According to r2SCAN, a neutral vacant Y site (next to 4 Ga and 3 Pd) in monoclinic GaPdY₂ (space group P2₁/m) (32-site supercell, all Δμ = 0 relative to the elemental phases) has a ΔE_f of 3.11 eV.
According to r2SCAN+SOC, D022 Al₃Ti has an average DOS within approximately ±0.4 eV of the Fermi level of 0.419 states/eV per atom.
According to r2SCAN+SOC, a (101)-oriented tetragonal SnTiZr surface (space group P4/nmm) (slab thickness = 10.6 Å) has an E_surf of 2.10 J m⁻².
According to LDA, rhombohedral ordered RbMo₀.₅W₀.₅Cl₆ (space group R3̄m) has a net magnetic moment μ of 0.12 μB per atom.
At the r2SCAN+rVV10 level, a (112̄0)-oriented trigonal ordered AlP₀.₅As₀.₂₅Sb₀.₂₅ surface (space group P3m1) (slab thickness = 10.0 Å) shows a conduction band minimum below the vacuum level of 3.84 eV.
At the optPBE-vdW level, a (001)-oriented tetragonal HfN₅Ti₂V₂ surface (space group I4/mmm) (slab thickness = 10.6 Å) shows a workfunction of 3.39 eV.
At the r2SCAN level, an isolated sheet of H₂O₆P₂Zr shows a theoretical maximum bandgap in the neighbourhood of the Fermi energy of 4.943 eV and a theoretical E_LUMO − E_HOMO of 4.943 eV.
At the PBEsol level, a neutral vacant Sr site (14-fold site) in orthorhombic Ge₂InSr₅ (space group Fmmm) (32 atoms per supercell) shows an average DOS within approximately ±0.4 eV of the Fermi level of 0.829 states/eV per atom.
At the r2SCAN+rVV10 level, monoclinic La₂PdZn (space group P2₁/m) shows an average DOS within approximately ±0.4 eV of the Fermi level of 0.900 states/eV per atom.
According to PBEsol, a (001)-oriented tetragonal Cu₄MnTe₄ surface (space group I4̄2m) (slab thickness = 5.9 Å) has a net magnetic moment μ of 0.37 μB per atom.
At the r2SCAN level, P incorporated on the Sb sublattice (site 2 of 3) in monoclinic ordered AlAs₀.₅Sb₀.₅ (space group Cm) (substitution level 1/8) shows a unit-cell parameter a of 7.766 Å, a b of 24.93 Å, a unit cell dimension c of 3.841 Å, an average bond length at the dopant site (6 nearest neighbors) of 2.557 Å and a per-atom volume change ΔV/V_0 of -2.421 %.
According to OFR2, Ta incorporated on the Nb sublattice (3-fold site) in hexagonal NNb (space group P6̄2m) (substitution level 1/18) has an average DOS within approximately ±0.4 eV of the Fermi level of 0.153 states/eV per atom.
At the SCAN+rVV10 level, the (101) surface of VRuAg2 (space group P4/nmm) (8.6 Å film) (remark: doubtful: it includes the strain energy of another functional's geometry) shows an E_surf of 2.17 J m⁻².
At the PBEsol level, trigonal LaNi₂ScSn₂ (space group P3̄m1) shows a formation enthalpy of -0.71 eV per atom.
At the HSE03+SOC level, a (100)-oriented tetragonal Ge₃LaRu surface (space group I4mm) (slab thickness = 6.6 Å) shows a workfunction of 4.02 eV.
At the LDA level, a (100)-oriented tetragonal ordered Sc₀.₇₅In₀.₂₅N surface (space group I4/mmm) (slab thickness = 4.5 Å) (remark: doubtful: it includes the strain energy of another functional's geometry) shows an E_surf of 1.32 J m⁻².
At the vdW-DF3-opt2 level, Bi incorporated on the Zr sublattice in a sheet of NbSe₄Zr (substitution level 1/6) shows a workfunction of 5.47 eV.
According to PBEsol, cubic Mg₆MnO₈ (space group Fm3̄m) has a formation enthalpy of -2.60 eV per atom.
At the r2SCAN+rVV10+SOC level, monoclinic ClHf₂Pd₂Te₇ (space group C2/m) (dopants on nearby sites) shows an average DOS within approximately ±0.4 eV of the Fermi level of 0.397 states/eV per atom.
At the r2SCAN+D3(BJ) level, monoclinic ordered In₀.₇₅Ga₀.₂₅Te₀.₂₅Se₀.₅S₀.₂₅ (space group P2/m) shows a V/N of 29.0 Å³ per atom.
According to LDA, a (001) film of Sc5Bi4Se (about 15 Å thick (on the ordered crystal's own axes), with In for the outermost Bi) has an average DOS within approximately ±0.2 eV of the Fermi level of 0.679 states/eV per atom.
According to r2SCAN, Sn incorporated on the Pb sublattice (site 3 of 3) in trigonal HfO₉Pb₃Zr₂ (space group P3m1) (substitution level 1/9) has a theoretical maximum bandgap in the neighbourhood of the Fermi energy of 3.202 eV and a theoretical E_LUMO − E_HOMO of 3.202 eV.
According to PBEsol, neutral Si on the Co site in tetragonal CoIrSi₄ (space group P4/mmm) (24-site supercell, all Δμ = 0 relative to the elemental phases) has a ΔE_f of 2.48 eV.
According to MACE-MPA-0 (machine-learned potential), orthorhombic FeIr₄Ru (space group Pmmm) has a lowest optical phonon frequency at Γ (imaginary shown as negative) of 85.59 cm⁻¹.
At the r2SCAN+SOC level, a (010)-oriented orthorhombic B₃C₂Gd₂ surface (space group Cmmm) (slab thickness = 6.8 Å) shows an average DOS within approximately ±0.2 eV of the Fermi level of 0.320 states/eV per atom, a highest spin moment of any atom of 6.804 μB and a largest orbital moment magnitude on any atom of 0.009 μB.
According to HSE12s, a (101̄0)-oriented hexagonal AsMnNb surface (space group P6̄2m) (slab thickness = 5.6 Å) (remark: not the ground state) has a theoretical bandgap of 0.00 eV.
According to PBEsol, tetragonal Ca₂MgRh₂ (space group P4/mbm) has a formation enthalpy of -0.31 eV per atom.
At the TASK level, a (110)-oriented monoclinic Br₄CaLi₂ surface (space group C2/m) (slab thickness = 4.0 Å) shows an ionization potential of 7.32 eV.
According to WC, Cs incorporated on the Ba sublattice in cubic B₃Ba₄N₆Sr (space group Im3̄m) (substitution level 1/8) has an average DOS within approximately ±0.4 eV of the Fermi level of 0.399 states/eV per atom.
According to r2SCAN, Bi substituting for Cu in CuO (space group P42/mmc) (1 in 16) has a substitution energy of 0.58 eV.
At the PBEsol level, Hf incorporated on the Y sublattice in cubic LaMg₄Y (space group F4̄3m) (substitution level 1/8) shows a substitution energy of 1.47 eV.
According to BEEF-vdW, tetragonal Pd₄RuSc₅ (space group P4/mmm) has an average DOS within approximately ±0.2 eV of the Fermi level of 0.550 states/eV per atom.